Calculated properties

Within r2SCAN+SOC, Sc2InSe (R-3m) is found to have a density of electronic states g(E) within roughly 0.2 eV on either side of the Fermi level of 0.532 states/eV per atom and a mean Fermi speed of 4.040 10⁵ m/s.